Simulation summary

Within WC, Cu₆InSn (P6̄m2, no. 187) is found to have an electronic density of states near the Fermi level (within about 0.4 eV) of 0.286 states/eV per atom.

Within DFT-r2SCAN, the (100) surface of Ag₂S₃ (Fdd2, no. 43) (d_slab = 15.0 Å) is found to have an E_vac − E_VBM of 5.5 eV.

Within DFT-r2SCAN, the (001) surface of KMnO4 (Pnma) (3.7 Å film) is found to have an E_vac − E_VBM of 7.8 eV.

SiGeSb₂Se₆ (R3, no. 146) was studied in DFT (LDA) (remark: doubtful: it includes the strain energy of another functional's geometry), where its mixing energy relative to SiSbSe₃ and GeSbSe₃ in the R3̄ structure equals -1.183 meV atom⁻¹.

The (100) surface of Pb₄S₂SeTe (C2/m, no. 12) (d_slab = 14.0 Å) was studied in HSE06@PBE, where its computed band gap equals 1.7 eV.

Within r²SCAN+D3(BJ)-ATM+SOC, the (110) surface of CaAuZn3 (Cmcm) (20.5 Å film) is found to have a computed band gap of 0.0 eV.

Within B3PW91, the Ca_Lu× defect in CaLu₂O₄ (Fd3̄m, no. 227) (28 atoms/cell) is found to have a computed HOMO-LUMO energy gap ΔEHL of 0.000 eV, a total spin moment per cell of 1 μ_B and a highest spin magnetic moment among all atomic sites of 0.133 μ_B.

A sheet of W₃Mo₂S₇Se₃ (Cm, no. 8) (1-layer slab) was studied in rVV10 (remark: doubtful), where its electron affinity (EA) equals 3.9 eV.

Within DFT-r2SCAN, Ca₂Ag₄Al₅ (Fmmm, no. 69) is found to have an electronic density of states near the Fermi level (within about 0.4 eV) of 0.297 states/eV per atom.

Sn₂BiSb₃Te₈ (Cm, no. 8) was studied in DFT-HSE06, where its computed maximum gap around the Fermi energy equals 0.591 eV and its computed HOMO-LUMO energy gap ΔEHL equals 0.591 eV.

Within DFT-PBEsol, Pt substituting for Pd (5-fold site) in MgPd4Sn2 (R-3m) (1 in 16) is found to have a substitutional energy of 0.1 eV.

Sc₆As₅Se (C2/m, no. 12) was studied in DFT-PBEsol, where its ΘD (elastic) equals 422.7 K.

ordered AlP₀.₂Sb₀.₈ (I4̄, no. 82) was studied in DFT-PBEsol, where its elastic stiffness coefficient c13 equals 44.62 GPa, its elastic stiffness coefficient c33 equals 88.42 GPa, its elastic stiffness coefficient c44 equals 40.46 GPa, its Hill-averaged Poisson ratio equals 0.273, its empirically predicted hardness HV equals 4.769 GPa and its polycrystalline P-wave velocity equals 5.035 km/s.

The Cᵢ× defect in LaSc₂NO₂ (P3̄m1, no. 164) (54-atom supercell, elemental reference states) was studied in r²SCAN+SOC (remark: doubtful: it includes the strain energy of another functional's geometry), where its defect formation enthalpy ΔHf equals 3.9 eV.

A neutral Ag vacancy (5-fold site) in Ba2MgAg3Sn4 (P-4m2) (30-atom cell) was studied in DFT-r2SCAN, where its electronic density of states near the Fermi level (within about 0.4 eV) equals 0.450 states/eV per atom.

The Mg_In defect (site 5 of 5) in In₅SnSb₃Te (P1, no. 1) (1-in-15 replacement) was studied in DFT-r2SCAN, where its a-axis lattice constant equals 6.542 Å, its b lattice parameter equals 8.068 Å, its lattice constant c equals 8.063 Å, its avg. dopant–NN distance (4 neighbors) equals 2.820 Å and its atomic volume change ΔΩ/Ω0 equals -0.622 %.

Within DFT-r2SCAN, a neutral La-on-Fe antisite in La2Ru3Fe (R-3m) (24-atom cell) is found to have an electronic density of states near the Fermi level (within about 0.4 eV) of 0.881 states/eV per atom, a spin polarization around the Fermi energy of -23.30 %, a total spin moment per cell of 13.56 μ_B and a highest spin magnetic moment among all atomic sites of 2.984 μ_B.

Ba₄In₂Te₅Se₃ (P1, no. 1) was studied in PET-OMAD-S (machine-learned potential), where its K0 equals 27 GPa.

A sheet of TaVMo₂O₁₁ (R3m, no. 160) (1-layer slab) was studied in vdW-DF-C09 (remark: doubtful), where its electron affinity (EA) equals 7.1 eV.

Within MVS, the (101) surface of Cr2B (I4/mcm) (9.8 Å film) is found to have a work function φ of 4.2 eV. Experiment gives Cr2B (phase not stated) a work function of 2.58 eV (298 K).

The P_Sb defect in a sheet of SbBO₃ (1-in-6 replacement) was studied in DFT (LDA) (remark: doubtful), where its E_vac − E_VBM equals 6.1 eV.

Within DFT-HSE06, Sc₆BiO₁₂ (R3̄, no. 148) is found to have an electronic density of states near the Fermi level (within about 0.4 eV) of 0.428 states/eV per atom.

Within SevenNet-0 (machine-learned potential), the Cl_O defect (next to 1 Ru) in hexagonal perovskite Ba₃CaRu₂O₉ (1-in-18 replacement) (remark: not the ground state) is found to have a substitutional energy of 0.6 eV.

Within r²SCAN+D3(BJ), a sheet of Bi₂Te₃ (Pnma, no. 62) (1-layer slab) is found to have a harmonic mean of the directional hole effective masses of 0.818 m₀.